Computed values

## adsorbed magnesium cluster of 3 atoms on clean distorted cubic TaN(100), lowest in energy among the heaped or upright isomers
GGA-PBEsol results
remark: a soft, vacancy-free slab, unlike the real crystal
d_min(Mg-Mg) in the cluster: 3.09 Å
d_min(N_surf): 2.17 Å
net Hirshfeld spin moment of the cluster: 0.0 Bohr magnetons
cluster adhesion energy referenced to the unrelaxed gas-phase cluster in its supported shape (positive means bound): 2.89 eV